r2SCAN meta-GGA predicts that BaGe3Pd in I4mm, #107 has a mean Bader basin volume (Ba) of 24.8 Å³, a mean Bader basin volume (Pd) of 21.6 Å³ and a mean Bader basin volume (Ge) of 20.9 Å³.